Calculations on Pb7STe6 [R-3m] with PET-OMAD-S (machine-learned potential) yield a compression modulus of 43 GPa.

Calculations on FeTa3 [Pm-3n] with PET-OMat-S (machine-learned potential) yield a compression modulus of 198 GPa.

Calculations on As2CdNa4 [R-3m] with HSE yield a compression modulus of 22 GPa.

With GGA-PBEsol, we obtain for Cu3Ga2Ni3 [Pmmm] a compression modulus of 182 GPa.

Calculations on NbSn2 [Fddd] (on the lattice of WSn2) with r²SCAN yield a compression modulus of 145 GPa.

With SevenNet-0 (machine-learned potential), we obtain for La4S2SbSi [Imma] a compression modulus of 65 GPa.

Calculations on YLuCu2In4 [Amm2] with MACE-MPA-0 (machine-learned potential) yield a compression modulus of 72 GPa.

Calculations on BiIn2Te4Y [P2/m] with PET-OMat-S (machine-learned potential) yield a compression modulus of 27 GPa.

Calculations on Ag3InSb2 [Cmcm] with PET-OMAD-S (machine-learned potential) yield a compression modulus of 69 GPa.

With GGA-PBEsol, we obtain for ZrVCu2Ga4 [P4mm] a compression modulus of 124 GPa.

Calculations on BiGaSn [I4mm] with GGA-PBEsol yield a compression modulus of 56 GPa.

Calculations on GaInN2Y4 [P-6m2] with PET-OMat-S (machine-learned potential) yield a compression modulus of 83 GPa.

With r²SCAN, we obtain for Pd2Si2TiZr [P-4m2] a compression modulus of 153 GPa.

With HSE, we obtain for CoCu3Pt2 [Pmmm] a compression modulus of 166 GPa.

With PET-OMat-S+D3(BJ) (machine-learned potential), we obtain for Al3GaInSb7Y2 [Cm] a compression modulus of 40 GPa.

Calculations on Fe6GaTl [P4/mmm] with r²SCAN yield a compression modulus of 137 GPa.

With PET-OMat-S (machine-learned potential), we obtain for GaPdZr [P63/mmc] a compression modulus of 126 GPa.

With PET-OMat-S (machine-learned potential), we obtain for Al5NbTi2 [I4/mmm] a compression modulus of 118 GPa.

Calculations on Lu6STe2 [C2/m] with PET-MAD-S 1.6 (machine-learned potential) yield a compression modulus of 61 GPa.

Calculations on Na2LiMnH6 [P-3m1] with GGA-PBEsol yield a compression modulus of 18 GPa.

With PET-OMat-S+D3(BJ) (machine-learned potential), we obtain for Hf4InNi4Sb2Tl [I-4] a compression modulus of 135 GPa.

Calculations on InSbSe2 [P4/mmm] with MACE-MPA-0 (machine-learned potential) (remark: doubtful: the cell is unstable against strain in DFT) yield a compression modulus of 41 GPa.

Calculations on Co2NiIr2Al5 [P1] (P1 order) with MACE-MPA-0 (machine-learned potential) yield a compression modulus of 205 GPa.

Calculations on GaSe4Te4W4 [F-43m] with SevenNet-0 (machine-learned potential) yield a compression modulus of 77 GPa.

With GGA-PBEsol, we obtain for AuHfMn [I4mm] (on the lattice of HfPdMn) a compression modulus of 180 GPa.

With MACE-MPA-0 (machine-learned potential), we obtain for Mo4Nb3Ru2 [P-3m1] a compression modulus of 275 GPa.

With GGA-PBEsol, we obtain for Cu2LaSi2Y [P-3m1] a compression modulus of 97 GPa.

Calculations on H2KO3PSe [Cm] with MACE-MPA-0 (machine-learned potential) yield a compression modulus of 20 GPa.

With PET-OMat-S (machine-learned potential), we obtain for Ca8CoNi3 [Pm] a compression modulus of 24 GPa.

Calculations on Hg3S2Te [P63mc] with Stillinger-Weber (force field) yield a compression modulus of 56 GPa.

Calculations on CCuNO [Cmcm] (at 8 GPa) with rev-vdW-DF2 yield a compression modulus of 85 GPa.

Calculations on LaNiGaSi [Cmcm] with HSE yield a compression modulus of 99 GPa.